Calculations on a thin film exposing the (10-10) face of CsVMo₂O₈ (thickness ~15 Å, W replacing the outermost Mo atoms) with HISS yield a net moment of 0.17 μB per atom.
With r2SCAN, we obtain for Au₅Ni₄ (space group #139) a net moment of 0.24 μB per atom.